Computed values

[rSCAN] NiS₆Ti₃ (space group R-3, #148): density of states within about 0.2 eV of the Fermi level = 0.314 states/eV per atom
[WC] Cu3Au-type InPt₃, +1.6% uniaxial strain along [110], other dimensions held: density of states within about 0.2 eV of the Fermi level = 0.782 states/eV per atom, mean Fermi velocity = 3.853 10⁵ m/s
[GGA-PBEsol] Zn2Ge2PAs3 (space group Amm2): density of states within about 0.4 eV of the Fermi level = 0.174 states/eV per atom, energy relative to the C2 order = 61.51 meV/atom
[SevenNet-0 (machine-learned potential)] Al₂Co₆Fe₃In (space group Immm, #71), -2.25% uniaxial strain along [100]: volume = 12.1 Å³ per atom
[EAM (force field)] Ta2CoCu (space group I4/mmm) (remark: without LO-TO splitting): highest zone-center phonon frequency = 254 cm⁻¹
[r²SCAN] Hg2Be4Se3Te3 (space group P3m1): computed smallest direct gap = 0.172 eV
[GGA-PBEsol] BeHg₂Te₄Zn (space group R3m, #160): formation energy = -0.19 eV per atom
[HSE] O₆Pb₂SnZr (space group Pmm2, #25): computed smallest direct gap = 3.956 eV, hole mass (harmonic mean over directions) = 0.895 m_e
[r²SCAN] W4Pd (space group Fmmm): density = 17.79 g/cm³, mean distance to the nearest neighbour = 2.724 Å, lattice constant a = 3.216 Å, lattice constant b = 4.401 Å, lattice constant c = 22.20 Å, mean distance from the W site to its 14 nearest neighbours = 2.917 Å
[N12] PdPt₃Sn₂Y₂ (space group P3m1, #156): volume = 19.7 Å³ per atom
[rVV10] C₅Cl₃MnO₅Sn (space group P2₁/c, #14), -2% biaxial strain in the (001) plane: mean electron effective mass = 1.76 electron masses
[GGA-PBEsol] Sc4RhCo2Zn (space group R-3m): density of states within about 0.2 eV of the Fermi level = 0.550 states/eV per atom